{"formula": "GeIrPd", "sg": "P4/nmm", "xc": "r2SCAN", "enthalpy of formation [eV atom⁻¹]": -0.26}
{"formula": "N₂RuTa", "sg": "P6̄", "xc": "LAK", "remark": "doubtful: it includes the strain energy of another functional's geometry", "enthalpy of formation [eV atom⁻¹]": -0.41}
{"formula": "potassium plumbate", "sg": "Cmcm", "xc": "MACE-MPA-0 (machine-learned potential)", "enthalpy of formation [eV atom⁻¹]": -1.37}
{"formula": "Hg₃NaO₂", "sg": "Pmma", "xc": "SevenNet-0 (machine-learned potential)", "remark": "doubtful: it includes the strain energy of another functional's geometry", "enthalpy of formation [eV atom⁻¹]": -0.36}
{"formula": "Cl₂KNa", "sg": "P4/mmm", "xc": "revPBE", "enthalpy of formation [eV atom⁻¹]": -1.83}
{"formula": "As₄GeNa₂Zn₃", "sg": "C222", "xc": "PBEsol", "enthalpy of formation [eV atom⁻¹]": -0.19}
{"formula": "AlCuMn₂", "sg": "Pmmm", "xc": "PBEsol", "enthalpy of formation [eV atom⁻¹]": 0.01}
{"formula": "15R-zinc sulphide", "sg": "R3m", "xc": "PBE+D3(BJ)", "remark": "doubtful: it includes the strain energy of another functional's geometry", "enthalpy of formation [eV atom⁻¹]": -0.91, "measured": "ZnS (β, F-43m): formation enthalpy -203 kJ/mol, or -1.05 eV/atom"}
{"formula": "CuRuTi₂", "sg": "P4mm", "xc": "PBEsol", "enthalpy of formation [eV atom⁻¹]": -0.20}
{"formula": "Ag₂Br₃", "sg": "R3̄c", "xc": "r2SCAN", "enthalpy of formation [eV atom⁻¹]": -0.48}
{"formula": "CdSnTe₂", "sg": "P4mm", "xc": "rVV10", "enthalpy of formation [eV atom⁻¹]": -0.06}
{"formula": "HfO2", "sg": "C2/m", "xc": "MACE-MPA-0 (machine-learned potential)", "enthalpy of formation [eV atom⁻¹]": -3.69, "measured": "HfO2 (phase not stated): formation enthalpy -1147.7 kJ/mol"}